Computed values

formula & case & theory & remark & result \\
\hline
the reaction SiH3CH3* → SiH2CH3* + H* on Si-terminated PtSi(011) (axes b < a < c) precovered with 17.7 Pt per nm² & 1.58 nm² cell & optB88-vdW//rev-vdW-DF2 & the same calculation in rev-vdW-DF2 missed its lab check on clean surfaces' barriers; an adsorbed state may be short-lived; no saddle was found on the path & maximum energy along the proposed path relative to the separately adsorbed products 0.95 eV \\
Si$_3$H$_8$* → SiH$_3$SiH$_2$* + SiH$_3$* on tetragonal MoSi$_2$(112) (Si-terminated) with 14.5 F/nm² preadsorbed & 1.24 nm² cell & RPBE//rev-vdW-DF2 & the surface itself rearranges; the layer rearranges into a higher form than its reference, and a lower one may exist; an adsorbed state may be short-lived; the layer has a lower arrangement that the search missed; counts from the reactant's rearranged layer; may include a further rebuilding of the surface; no saddle, and the path may rise further & maximum energy along the proposed path relative to the separately adsorbed products 0.94 eV \\
Si$_2$H$_6$* → 2 SiH$_3$* on I-precovered, Si-terminated NbSi$_2$(10$\bar{1}$2) (5.2 I nm⁻²) & 1.53 nm² cell & optB88-vdW//rev-vdW-DF2 & the same calculation in rev-vdW-DF2 missed its lab check on clean surfaces' barriers; the layer rearranges into a higher form than its reference, and a lower one may exist; an adsorbed state may be short-lived; no saddle, and the path may rise further & maximum energy along the proposed path relative to the separately adsorbed products 2.60 eV \\
the reaction SiH4* → SiH3* + H* on Mo(110) precovered with 2.3 acac per nm² & 1.75 nm² cell, acac: acetylacetonate & rev-vdW-DF2 & this method missed its lab check on clean surfaces' barriers; the layer has a lower arrangement that the search missed; no saddle, as the path falls straight to the products & maximum energy along the proposed path relative to the separately adsorbed products 0.37 eV; E$_a$,app along the proposed path (gas-phase reactant as reference) -2.21 eV \\
SiH$_3$CH$_3$* dissociation to SiH$_2$CH$_3$* + H* on the (10$\bar{1}$2) face of Si-terminated TaSi$_2$ carrying 7.9 CH$_3$O per nm² & 1.53 nm² cell & r²SCAN+rVV10//rev-vdW-DF2 & the same calculation in rev-vdW-DF2 missed its lab check on clean surfaces' barriers; the surface itself rearranges; the layer rearranges into a higher form than its reference, and a lower one may exist; an adsorbed state may be short-lived; the layer rearranges into a lower form than its reference; the layer has a lower arrangement that the search missed; counts from the reactant's rearranged layer; the top may be too high, as its layer is in a higher form than the reactant's; the search may have missed a lower arrangement of the layer; may include a further rebuilding of the surface; the barrier may be far too high, as the top wasn't joined to the reactant; no saddle, as the path falls straight to the products & maximum energy along the proposed path relative to the separately adsorbed products 0.50 eV \\
adsorbed O$_3$ → adsorbed O$_2$ + adsorbed O on Ir(111) bearing 2.5 Me-amd ligands per nm² & 1.61 nm² cell, Me-amd: N,N'-dimethylacetamidinate & rev-vdW-DF2 & this method missed its lab check on clean surfaces' barriers; an adsorbed state may be short-lived; no saddle was found on the path & maximum energy along the proposed path relative to the separately adsorbed products 2.16 eV \\
WCl_ad → W_ad + Cl_ad on WSi$_2$(112) (tetragonal, Si termination, preadsorbed O at 14.5 nm⁻²) & 1.24 nm² cell & r²SCAN+rVV10//rev-vdW-DF2 & the same calculation in rev-vdW-DF2 missed its lab check on clean surfaces' barriers; the surface itself rearranges; the layer rearranges into a higher form than its reference, and a lower one may exist; an adsorbed state may be short-lived; the layer has a lower arrangement that the search missed; the barrier may be too high, as the path starts above the reactants' lowest state; may include a further rebuilding of the surface; no saddle, and the path may rise further & maximum energy along the proposed path relative to the separately adsorbed products 1.95 eV \\
Si$_2$H$_6$* dissociation into SiH$_3$SiH$_2$* and H* on Si-terminated Mo$_3$Si(110) with 8.9 preadsorbed Cl atoms per nm² & 1.35 nm² cell & optB88-vdW//rev-vdW-DF2 & the same calculation in rev-vdW-DF2 missed its lab check on clean surfaces' barriers; the layer rearranges into a higher form than its reference, and a lower one may exist; no saddle, and the path may rise further & maximum energy along the proposed path relative to the separately adsorbed products 0.45 eV; E$_a$,app along the proposed path (gas-phase reactant as reference) 0.90 eV \\
the reaction O3* → O2* + O* on Ru(0001) precovered with 1.9 (MeCp) per nm² & 1.59 nm² cell & r²SCAN+rVV10//rev-vdW-DF2 & the same calculation in rev-vdW-DF2 missed its lab check on clean surfaces' barriers; an adsorbed state may be short-lived; no saddle, as the path falls straight to the products; a reactant or product has no intact minimum & maximum energy along the proposed path relative to the separately adsorbed products 2.89 eV \\